La substituting for Sc (site 2 of 5) in Mg3Sc12Zr (space group P4/mmm) (1 in 24) was studied in HSE06 (remark: doubtful: it includes the strain energy of another functional's geometry), where its ΔE_sub equals 0.53 eV. Within r²SCAN, Nb3MoWAl (space group Cm) is found to have a V/N of 16.9 Å^3/atom. Within LDA, the (10-10) surface of Pt2In3 (space group P-3m1) (11.8 Å film) is found to have a WF of 4.65 eV. The (111) surface of Fr2NbBr6 (space group Fm-3m) (12.4 Å film) was studied in optB86b-vdW (remark: doubtful: it includes the strain energy of another functional's geometry), where its specific surface energy equals 0.18 J m-2. Within PBEsol, P(Te) (next to 5 Pb and 1 Sn) in Pb6SnTe7 (space group R-3, rhombohedral) (1 in 14) (remark: doubtful) is found to have a ΔE_sub of 1.10 eV. A (001) slab of CuP2 (space group P21/c, monoclinic) (13.7 Å film) was studied in PBEsol, where its specific surface energy equals 1.34 J m-2. Within HSE06, Be2P4SiSn (space group I-4, tetragonal) is found to have a computed maximum bandgap in the neighbourhood of the Fermi energy of 1.635 eV and a computed occupied-unoccupied gap of 1.635 eV. Within r²SCAN, a (100) slab of KNaO5SmTa (space group P4/nmm, tetragonal) (8.5 Å film) (remark: doubtful: the cells may differ in a second way, such as a distortion that only some of them made, so their differences needn't come from the stated change) is found to have an electron affinity (EA) of 2.73 eV. Within PBEsol, Re(Ta) in anti-CdI2-type CTa2 (1 in 18) is found to have a ΔE_sub of 1.14 eV. Within PBEsol, the (010) surface of Sr2CeIrO6 (space group P21/c) (5.8 Å film) is found to have an ionization potential of 3.98 eV. The (11-20) surface of CaCuSb (space group P63/mmc) (8.8 Å film) was studied in MACE-MPA-0 (machine-learned potential), where its specific surface energy equals 0.84 J m-2. Neutral N(C) in CHf2N3Zr2 (space group R-3m, rhombohedral) (32-atom cell, from the pure elements) was studied in LDA (remark: doubtful: it includes the strain energy of another functional's geometry), where its energy of formation equals -2.71 eV. A (010) slab of NbO8TiW2 (space group Imm2, orthorhombic) (3.4 Å film) was studied in PBEsol (remark: doubtful), where its DOS near E_F (about ±0.2 eV) equals 0.520 states/eV per atom. Within LDA, Sn(Si) (site 2 of 2) in C4Si2TiW (space group P3m1, trigonal) (25% Sn) is found to have a DOS near E_F (about ±0.4 eV) of 0.288 states/eV per atom. Neutral Nb(i) in MoNb2Se6 (space group P-1, triclinic) (36-atom cell) was studied in r²SCAN+D3(BJ), where its displacement d_max of the most displaced host atom equals 0.277 angstrom. Within DD-r²SCANH, Ti substituting for Bi (6-fold site) in Bi2Se2ClI (space group P3m1) (1 in 8) (remark: doubtful) is found to have a computed maximum bandgap in the neighbourhood of the Fermi energy of 1.676 eV.